First-principles data

With rev-vdW-DF2, we obtain for InGa<sub>2</sub>TeSe<sub>2</sub> [P3m1, No. 156] an average volume per atom of 28.4 Å³/atom.
Calculations on MoZn [I4/mmm, No. 139] with optPBE-vdW yield a calculated electronic band gap of 0.00 eV.
With HSE06+D3(BJ), we obtain for monoclinic Sc4SSeTe4 [Cm] a calculated electronic band gap of 1.27 eV.
Calculations on SeO2Cl2 [Fdd2] with HSE06+D3(BJ) yield an enthalpy of formation of -0.31 eV/atom.
Calculations on Fe<sub>8</sub>Rh<sub>3</sub>Mn<sub>2</sub>Ni<sub>3</sub> [Amm2, No. 38] with MACE-MPA-0 (machine-learned potential) yield a K<sub>0</sub> of 149 GPa.
With DFT-PBEsol, we obtain for Ag2MgSiSeTe3 [Cm] an electron band mass of 0.10 m₀.
Calculations on FeNi<sub>3</sub>Pt<sub>4</sub> [I4/mmm, No. 139] with DFT-PBEsol yield an enthalpy of formation of -0.14 eV/atom.
Calculations on CaZnSb2 [I4/mmm] with DFT-PBEsol yield an average volume per atom of 24.6 Å³/atom.
Calculations on ZnAl<sub>3</sub>AsSe<sub>4</sub> [P1, No. 1] with PET-MAD-S 1.6+D3(BJ) (machine-learned potential) (remark: without LO-TO splitting) yield a highest-frequency Γ mode without LO–TO splitting of 387 cm⁻¹.
Calculations on UCoGa [P-62m, No. 189] (under biaxial strain of +2.4% in the (0001) plane) with optB88-vdW+SOC yield a near-Fermi-level density of states (DOS, window half-width ≈ 0.2 eV) of 1.514 states/eV per atom, a maximum local spin moment of 1.108 Bohr magnetons and a largest magnitude of the atomic orbital moment μ<sub>L</sub> of 1.155 Bohr magnetons.
Calculations on TiCoNiAl [P4<sub>2</sub>22, No. 93] with MACE-MPA-0 (machine-learned potential) yield an elastic stiffness coefficient c<sub>44</sub> of 87.44 GPa, a Poisson's ratio (Hill) of 0.363, a longitudinal sound velocity v<sub>l</sub> (polycrystalline) of 6.029 km/s, a polycrystalline transverse sound velocity of 2.799 km/s and a θ<sub>D</sub> from the mean sound velocity of 402.7 K.
With MACE-MPA-0 (machine-learned potential), we obtain for CoNiP [P4/nmm, No. 129] a min. optical phonon freq. at Γ (imag. as negative) of 106.0 cm⁻¹.
With DFT-r2SCAN, we obtain for C<sub>14</sub>H<sub>24</sub>N<sub>2</sub>NiO<sub>15</sub>P<sub>4</sub> [C2/c, No. 15] (biaxially strained by +2% in the (001) plane, cell otherwise fixed) a maximum local spin moment of 1.688 Bohr magnetons.
Calculations on TaP [Cmcm] (-1% biaxial strain in the (001) plane) with SevenNet-0 (machine-learned potential) (remark: doubtful: it relaxed to a cell whose proportions differ from the given one's by over 8%) yield an average volume per atom of 15.2 Å³/atom.
With rSCAN, we obtain for CoGaGe [P4/nmm] (+1.2% biaxial strain in the (001) plane) a net magnetic moment μ of 0.22 Bohr magnetons per atom.
With DFT-r2SCAN, we obtain for ZrRuFeSn [F-43m, No. 216] a G<sub>H</sub> of 110.1 GPa, a Hill Young's modulus E<sub>H</sub> of 278.1 GPa, an elastic stiffness coefficient c<sub>11</sub> of 342.1 GPa, an elastic stiffness coefficient c<sub>12</sub> of 122.4 GPa and an elastic stiffness coefficient c<sub>44</sub> of 110.2 GPa.
With MGGAC, we obtain for HfNbMn<sub>2</sub> [P4/mmm, No. 123] a near-Fermi-level density of states (DOS, window half-width ≈ 0.2 eV) of 0.608 states/eV per atom, an avg. Fermi velocity v<sub>F</sub> of 4.571 10⁵ m/s, a spin polarization ratio near the Fermi energy of -49.43 % and a maximum local spin moment of 0.469 Bohr magnetons.
With HSE06+BSE, we obtain for CH<sub>3</sub>F<sub>2</sub>NOS [P-1, No. 2] (P = 1 GPa) an exciton binding energy (lowest direct state) of 2.916 eV, an energy of the first bright exciton of 4.548 eV and a n(589 nm) with excitonic effects of 1.640.
Calculations on Ba<sub>2</sub>PbTe<sub>3</sub> [P-3m1, No. 164] (under biaxial strain of -1% in the (0001) plane) with PET-MAD-S 1.6 (machine-learned potential) yield an energy difference ΔE with respect to the unstrained lattice of 1.218 meV per atom and a mean biaxial stress (tension positive) of -0.484 GPa.
Calculations on thortveitite-type manganese(II) pyrovanadate (biaxially strained by -2.4% in the (001) plane, cell otherwise fixed) with DFT-HSE06 yield a min. optical phonon freq. at Γ (imag. as negative) of 54.81 cm⁻¹.
With DFT-PBEsol, we obtain for Mg<sub>2</sub>Hf<sub>2</sub>SbAs [Cmcm, No. 63] (under biaxial strain of +0.5% in the (001) plane) a near-Fermi-level density of states (DOS, window half-width ≈ 0.4 eV) of 0.418 states/eV per atom, an energy difference ΔE with respect to the unstrained lattice of 0.643 meV per atom and a mean biaxial stress (tension positive) of 0.993 GPa.
With DFT-HSE06, we obtain for Hf<sub>2</sub>FeSi [Cmcm, No. 63] (remark: doubtful: it relaxed to a cell whose proportions differ from the given one's by over 8%) an average volume per atom of 17.1 Å³/atom.
Calculations on Zr5Tl [P-62m] with DFT-PBEsol yield an enthalpy of formation of -0.05 eV/atom.
Calculations on Ta2VWN4 [P3m1] (-3.6% biaxial strain in the (0001) plane) with DFT-r2SCAN yield a unit cell dimension a of 2.759 Å, a lattice parameter c of 11.57 Å, a density ρ of 14.21 g/cm^3, an avg. NN distance r<sub>NN</sub> of 2.128 Å, a minimum first-shell distance around N of 2.043 Å and a maximum first-shell N–neighbour separation r<sub>max</sub> of 2.220 Å.
With EAM (force field), we obtain for TiCu2Al [Fm-3m] (+2.4% biaxial strain in the (111) plane) an energy difference ΔE with respect to the unstrained lattice of 7.406 meV per atom and a mean biaxial stress (tension positive) of 3.284 GPa.
With DFT-r2SCAN, we obtain for Y<sub>2</sub>Ru<sub>3</sub>Ag [R-3m, No. 166] a near-Fermi-level density of states (DOS, window half-width ≈ 0.2 eV) of 1.045 states/eV per atom.
Calculations on Ge<sub>2</sub>Se<sub>3</sub> [Pnma, No. 62] (lattice fixed to that of Ge<sub>2</sub>S<sub>3</sub>) with rev-vdW-DF2 yield a near-Fermi-level density of states (DOS, window half-width ≈ 0.4 eV) of 0.271 states/eV per atom.
With DFT-HSE06, we obtain for Be3HgSe4 [P-43m] a unit cell dimension a of 5.416 Å, a density ρ of 5.682 g/cm^3 and an avg. NN distance r<sub>NN</sub> of 2.317 Å.
With OFR2, we obtain for Ag2Zn3Tl3 [R32] an enthalpy of formation of 0.20 eV/atom.
Calculations on Ni<sub>3</sub>Fe<sub>2</sub>Co [Cm, No. 8] with DFT-PBEsol yield a calculated electronic band gap of 0.00 eV.
With DFT-r2SCAN, we obtain for TiTa<sub>2</sub>NiSi<sub>4</sub> [Pm, No. 6] an average volume per atom of 14.6 Å³/atom.
With TM, we obtain for SmIr3B [Pm-3m] (remark: doubtful: the run may have ended in a false, metastable or unconverged electronic or spin state) a near-Fermi-level density of states (DOS, window half-width ≈ 0.2 eV) of 2.078 states/eV per atom, a spin polarization ratio near the Fermi energy of 75.54 % and a maximum local spin moment of 5.097 Bohr magnetons.